First-principles data

| formula | system | method | remark | result |
|---|---|---|---|---|
| gas-phase reaction Rh(CH2CHCH2)3 + CH3CH2OH → Rh(CH2CHCH2)2(CH3CH2O) + CH3CHCH2 | - | PW6B95-D3(BJ)//ωB97X-D3(BJ) | the same calculation in ωB97M-V missed its lab check on activation energies; the saddle lies below the separated products | H(TS) − H(separated reactants) at 298 K on the singlet (S = 0) surface 51.5 kJ mol⁻¹ |
| formation of IrOCl(CO)2 and N2 from IrCl(CO)2 and N2O by gas-phase O-atom transfer | - | ωB97M-V//ωB97X-D3(BJ) | this method missed its lab check on activation energies; strong spin-orbit coupling is left out; a far lower saddle may exist | ΔH‡(298 K) relative to separated reactants on the triplet surface 170.9 kJ mol⁻¹ |
| gas-phase reaction Rh(C2H4)2(acac) + GeH4 → RhH(C2H4)2(GeH3)(acac) | acac: acetylacetonate | PBE0-D3(BJ)//ωB97X-D3(BJ) | the same calculation in ωB97M-V missed its lab check on activation energies | H(TS) − H(separated reactants) at 298 K on the singlet (S = 0) surface 30.9 kJ mol⁻¹ |
| gas-phase protolysis Ru(Me-amd)2(CO)2 + (CH3)3CNH2 → Ru((CH3)3CNH)(Me-amd)(CO)2 + HMe-amd | HMe-amd: N,N'-dimethylacetamidine, Me-amd: N,N'-dimethylacetamidinate | r2SCAN-D4//ωB97X-D3(BJ) | the same calculation in ωB97M-V missed its lab check on activation energies; the saddle lies below the separated products | H(TS) − H(separated reactants) at 298 K on the singlet (S = 0) surface -32.6 kJ mol⁻¹ |
| the gas-phase abstraction Rh(EtCp)(chd) + Br → Rh(cyclo[C(CHCH3)CHCHCHCH])(chd) + HBr | chd: 1,3-cyclohexadiene | PBE0-D3(BJ)//ωB97X-D3(BJ) | the same calculation in ωB97M-V missed its lab check on activation energies; the saddle lies below the separated products | ΔH‡ (298 K, doublet path, vs. separated reactants) -43.7 kJ mol⁻¹ |
| homogeneous gas reaction Ga(CH3)3 + NH2 → Ga(CH2)(CH3)2 + NH3 (abstraction route) | - | PW6B95-D3(BJ)//ωB97X-D3(BJ) | the same calculation in ωB97M-V missed its lab check on activation energies | ΔH‡ (298 K, doublet path, vs. separated reactants) 12.6 kJ mol⁻¹ |
| the gas-phase protolysis SiH2I2 + CH3C(O)OH → SiH2IOC(CH3)(O) + HI | - | ωB97M-V//ωB97X-D3(BJ) | this method missed its lab check on activation energies | H(TS) − H(separated reactants) at 298 K on the singlet (S = 0) surface 42.6 kJ mol⁻¹ |
| protonolysis channel of the gas-phase VCl4 + (CH3)3CNH2 reaction leading to V((CH3)3CNH)Cl3 + HCl | - | ωB97M-V//ωB97X-D3(BJ) | this method missed its lab check on activation energies | ΔH‡ (298 K, doublet path, vs. separated reactants) 36.2 kJ mol⁻¹ |
| gas-phase reaction Rh(C2H4)2(acac) + Si2H6 → Rh(C2H4)2(SiH3)2(acac) | acac: acetylacetonate | PBE0-D3(BJ)//ωB97X-D3(BJ) | the same calculation in ωB97M-V missed its lab check on activation energies | H(TS) − H(separated reactants) at 298 K on the singlet (S = 0) surface 49.5 kJ mol⁻¹ |
| gas-phase protolysis Rh(EtCp)(chd) + N2H4 → Rh(NH2NH)(chd) + EtCpH | EtCpH: 1-ethylcyclopentadiene, chd: 1,3-cyclohexadiene | r2SCAN-D4//ωB97X-D3(BJ) | the same calculation in ωB97M-V missed its lab check on activation energies; the saddle lies below the separated products | H(TS) − H(separated reactants) at 298 K on the singlet (S = 0) surface 129.4 kJ mol⁻¹ |
| ligand redistribution NbH2F3(g) + AlH3(g) → NbH3F2(g) + AlH2F(g) | - | PW6B95-D3(BJ)//ωB97X-D3(BJ) | not checked against measurements; the saddle lies below the separated products | H(TS) − H(separated reactants) at 298 K on the singlet (S = 0) surface -108.6 kJ mol⁻¹ |
| gas-phase reaction InCl2I + HI → InClI2 + HCl | - | CCSD(T)//ωB97X-D3(BJ) | the same calculation in ωB97M-V missed its lab check on activation energies; its basis overbinds saddles with such heavy atoms, so the barrier is probably too low | H(TS) − H(separated reactants) at 298 K on the singlet (S = 0) surface -18.4 kJ mol⁻¹ |
| gas-phase reaction HfCl2F2 + HF → HfClF3 + HCl | - | r2SCAN-D4//ωB97X-D3(BJ) | the same calculation in ωB97M-V missed its lab check on activation energies; the saddle lies below the separated products | H(TS) − H(separated reactants) at 298 K on the singlet (S = 0) surface -25.8 kJ mol⁻¹ |
| the gas-phase protolysis B(CH3)3 + PH3 → CH3B(CH3)PH2 + CH4 | - | r2SCAN-D4//ωB97X-D3(BJ) | the same calculation in ωB97M-V missed its lab check on activation energies | H(TS) − H(separated reactants) at 298 K on the singlet (S = 0) surface 94.5 kJ mol⁻¹ |
| ligand redistribution TaBr5(g) + SiH2I2(g) → TaBr4I(g) + SiH2BrI(g) | - | PBE0-D3(BJ)//ωB97X-D3(BJ) | not checked against measurements | H(TS) − H(separated reactants) at 298 K on the singlet (S = 0) surface 52.6 kJ mol⁻¹ |
| ligand redistribution SiBr2(CH3)2(g) + Al(CH3)3(g) → SiBr(CH3)3(g) + Al(CH3)2Br(g) | - | PW6B95-D3(BJ)//ωB97X-D3(BJ) | not checked against measurements | H(TS) − H(separated reactants) at 298 K on the singlet (S = 0) surface 74.9 kJ mol⁻¹ |